Calculated properties

[HSE06] Cs2UO2Cl4 (cesium uranyl chloride) (space group C2/m), +0.75% biaxial strain in the (001) plane: calculated band gap = 4.23 eV
[GW (G0W0 from r2SCAN)] C5OsSe5 (space group C2/c), on the lattice of C5FeSe5: calculated band gap = 1.99 eV
[B1WC] magnesium copper gallium telluride (MgCuGaTe3) (space group Cm): calculated band gap = 1.27 eV
[SCAN0] B3P2As (space group Pmm2): calculated band gap = 2.67 eV
[GW (G0W0 from HSE06)] rocksaline MgWN2: calculated band gap = 1.77 eV
[AM05] palladium copper germanide (Pd2CuGe) (space group Fm-3m): calculated band gap = 0.00 eV
[SOGGA] Sr3Li2Zn2Sb4 (space group P-3m1): calculated band gap = 0.00 eV
[r2SCAN+rVV10] Ce-Ni-Al compound CeNiAl (space group P-62m), on the lattice of CeNiCd: calculated band gap = 0.00 eV